[DFT-PBEsol] Au7Ag5 (C2/m), (010) surface, 8.6 Å film (remark: doubtful): density of states within about 0.2 eV of the Fermi energy = 0.345 states/eV per atom
[DFT-PBEsol] Y2C (Fd-3m), (0 0 1) slab, 12.8 Å slab: calculated E_g = 0.00 eV; vs measured: bulk Y2C (R-3m): band gap 0 eV (metallic, no gap)
[DFT (r2SCAN)] Cd3Zn5Se4Te4 (R3m), S substituting for Se (site 4 of 4), 1 in 12: energy of substitution = -0.12 eV
[PET-OMAD-S (machine-learned potential)] AlCuPdRh (F-43m), neutral Rh on the Pd site, supercell size: 32 atoms, reference: pure elements: defect formation enthalpy ΔH_f = 0.30 eV
[hybrid DFT (HSE06)] MnAgO4 (P21/c): calculated E_g = 2.08 eV
[OFR2] Ta5V3Mo4Os4 (P-43m) (remark: doubtful: it includes the strain energy of another functional's geometry): ΔE_mix vs. Fm-3m Ta2MoOs and Fm-3m V2MoOs = 41.73 meV atom⁻¹
[SCAN+rVV10] Pd5CdP (P4/mmm), neutral Pd-on-Cd antisite, 28-atom cell: density of states within about 0.4 eV of the Fermi energy = 0.479 states/eV per atom
[MACE-MPA-0 (machine-learned potential)] Ni3In2 (P63/mmc), (10-10) surface, 9.0 Å film: γ_surf = 1.15 J m-2
[DFT (r2SCAN)] CuNaRbAs (P21/m): lattice constant a = 6.407 Å, unit-cell parameter b = 5.348 Å, cell parameter along the c axis = 6.537 Å
[BEEF-vdW] LaRuNiAs2 (P4/nmm): density of states within about 0.2 eV of the Fermi energy = 0.604 states/eV per atom
[DFT-PBEsol] SnPb2CaS4 (P2/m): V/N = 24.5 Å^3/atom
[HSE06+D3(BJ)] Mo2TaS3Se3 (Cm): density of states within about 0.4 eV of the Fermi energy = 0.238 states/eV per atom